DFT results

ωB97M-V//ωB97X-D3(BJ) predicts that the gas-phase dissociative electron attachment e⁻ + BMe2(NSi2H6) → BMe(NSi2H6)⁻ (rearranged) + CH3 (remark: not checked against measurements) has a thermochemical threshold E_th(0 K) of 2.28 eV. PBE0-D3(BJ)//ωB97X-D3(BJ) predicts that the gas-phase ion-pair dissociation e⁻ + InF2(NH2) → InF(NH2)⁺ + F⁻ + e⁻ (remark: not checked against measurements) has a thermochemical threshold E_th(0 K) of 8.99 eV. PBE0-D3(BJ)//ωB97X-D3(BJ) predicts that dissociative electron capture by gaseous FeBr2 to give FeBr⁻ and atomic bromine (remark: not checked against measurements) has a thermochemical threshold E_th(0 K) of 2.47 eV. ωB97M-V//ωB97X-D3(BJ) gives the gas-phase dissociative ionization e⁻ + Te(SiMe3) → Te + SiMe3⁺ + 2 e⁻ (remark: not checked against measurements) a thermochemical threshold E_th(0 K) of 9.02 eV. ωB97M-V//ωB97X-D3(BJ) predicts that the gas-phase dissociative ionization e⁻ + GaMe2(NC4H8) → GaMe2 + NC4H8⁺ (rearranged) + 2 e⁻ (ligand: pyrrolidino) (remark: not checked against measurements) has a thermochemical threshold E_th(0 K) of 8.54 eV. PBE0-D3(BJ)//ωB97X-D3(BJ) gives the gas-phase EI fragmentation AsClBr + e⁻ → [AsCl]⁺ + Br + 2e⁻ (remark: not checked against measurements) a thermochemical threshold E_th(0 K) of 11.69 eV. B2GP-PLYP-D3(BJ)//ωB97X-D3(BJ) gives the gas-phase ion-pair formation e⁻ + SiCpH2 → SiCpH⁺ + H⁻ + e⁻ (remark: not checked against measurements) a thermochemical threshold E_th(0 K) of 9.07 eV. B2GP-PLYP-D3(BJ)//ωB97X-D3(BJ) gives the gas-phase ion-pair formation e⁻ + Ru(allyl)2(cod) → Ru(allyl)2⁻ + cod⁺ + e⁻ (cod: 1,5-cyclooctadiene) (remark: not checked against measurements) a thermochemical threshold E_th(0 K) of 10.19 eV.